amorphous InGaZnO4 (a-InGaZnO4), O atom (bonded to 2 In and 1 Zn; 3.93 Å from the defect) at interstitial H (charge -1; as a hydroxyl; nearest metals Zn at 2.5 Å, Zn at 2.5 Å, Ga at 2.7 Å, In at 2.9 Å and Ga at 3.0 Å); r2SCAN (remark: not checked against measurements; a learned potential made the glass; it may ionize in a larger cell; metals trap two of the electrons, and in HSE06 such forms are almost never as stable as charge +1; without the cell's charged background, about 0.2 eV higher per unit of positive charge; with the core hole its sign may differ); initial-state O 1s binding-energy shift (relative to its element's mean in the defect-free film): -0.56 eV; initial-state O 1s binding-energy shift (relative to the same atom without the defect): 0.08 eV